DFT results

At the HSE level, Ca1 Cu1 O2 in P21/m (under 4 GPa) shows a theoretical band gap E_g of 0.00 eV. In the lab, Ca1 Cu1 O2 (P4/mmm) at ambient pressure shows a band gap of 1.5 eV.
According to r2SCAN+rVV10, In2 O1 in Fd-3m has a theoretical band gap E_g of 0.41 eV.
According to HSE, Mo1 S2 Se2 Sn1 in C2/m has a theoretical band gap E_g of 0.00 eV.
According to PBEsol+DMFT, Cu2 Ni2 Zn1 in R-3m has a theoretical band gap E_g of 0.00 eV.